Computed values

Formula; Space group; System; Method; Remark; Result
zinc-blende InP; F-43m; P on In's site, charge +2, atom: P with 4 P at 2.25 Å, part of the defect; HSE06 ΔSCF on r²SCAN geometries; "such values missed their lab check, which had only other elements; one k-point can split like atoms by about 0.3 eV"; P 2p core-electron binding energy shift (ΔCEBE) relative to the pristine lattice 3.83 eV
GaP; -; H interstitial (Hᵢ), charge -1, atom: P with 4 Ga at 2.35 to 2.68 Å, 4.4 Å from the defect; HSE06 ΔSCF on r²SCAN geometries; such values missed their lab check, which had only other elements; P 2p core-electron binding energy shift (ΔCEBE) relative to the pristine lattice -0.70 eV
Ge; -; P-vacancy complex (P_Ge–V_Ge), at the measured lattice, charge -3, atom: P with 3 Ge at 2.38 to 2.39 Å, part of the defect; r²SCAN ΔSCF; "such values missed their lab check, which had only other elements; one k-point can split like atoms by about 0.3 eV"; "P 2p core-level binding energy shift relative to substitutional P on the Ge site in charge state +1 -1.58 eV; P 2p BE shift due to initial-state effects, relative to the P-on-Ge defect at q = +1 -1.68 eV; P 2p XPS shift due to final-state effects (referenced to phosphorus substituting for germanium in the +1 charge state) 0.10 eV"
4H-SiC; -; P–O defect pair (P_C–Oᵢ), 4H polytype, charge -1, on the C site with 4 Si at 1.89 Å, atom: P with 4 Si at 2.14 to 2.19 Å, part of the defect; HSE06 ΔSCF on r²SCAN geometries; such values missed their lab check, which had only other elements; P 2p core-level binding energy shift relative to substitutional P on the Si site in charge state +1 -4.10 eV
In₀.₅Ga₀.₅P grown pseudomorphically on GaAs(001); -; "P atom (bonded to 2 Ga at 2.38 to 2.39 Å and 2 In at 2.52 to 2.53 Å; 6.3 Å into the In0.5Ga0.5P from the interface) in a stack"; r²SCAN ΔSCF on HSE06 geometries; "atoms' shifts narrowly missed their lab check; one small model of the interface; the alloy is an ordered stand-in"; P 2p chemical shift from the average binding energy in the bulk-like region of the In₀.₅Ga₀.₅P 0.00 eV
sinoite (Si₂N₂O); -; P–H defect pair (P_Si–Hᵢ), charge -2, atom: P with 2 N at 1.78 to 1.82 Å and 1 Si at 2.28 Å, part of the defect; HSE06 ΔSCF on r²SCAN geometries; such values missed their lab check, which had only other elements; P 2p core-level binding energy shift relative to substitutional P on the Si site in charge state +1 -7.37 eV
GaN; -; P–N defect pair (P_N–Nᵢ), charge -1, atom: P with 1 N at 1.69 Å and 3 Ga at 2.14 to 2.40 Å, part of the defect; r²SCAN ΔSCF; such values missed their lab check, which had only other elements; "P 2p core-level binding energy shift relative to substitutional P on the Ga site in charge state +2 -6.61 eV; P 2p BE shift due to initial-state effects, relative to the P-on-Ga defect at q = +2 -6.14 eV; P 2p XPS shift due to final-state effects (referenced to phosphorus substituting for gallium in the +2 charge state) -0.47 eV"
molybdenite (MoS₂); P6₃/mmc; N–P defect pair (N_S–P_S), 2H polytype, at the measured lattice, charge 0, atom: P with 1 N at 2.02 Å and 3 Mo at 2.42 Å, part of the defect; HSE06 ΔSCF on r²SCAN geometries; such values missed their lab check, which had only other elements; P 2p core-level binding energy shift relative to substitutional P on the S site in charge state -1 1.79 eV
β-Si₃N₄; P6₃/m; Ge–P defect pair (Ge_Si–P_Si), charge +1, atom: P with 4 N at 1.64 to 1.66 Å, part of the defect; HSE06 ΔSCF on r²SCAN geometries; such values missed their lab check, which had only other elements; P 2p core-level binding energy shift relative to substitutional P on the Si site in charge state +1 -0.05 eV